Computed values

ZnGaGeAs3 (C222_1)
functional: r2SCAN
ε∞ (r2SCAN): 12.86

LiSrAs (P-6m2)
functional: DD-RSH-CAM with spin-orbit coupling
calculated energy band gap: 1.34 eV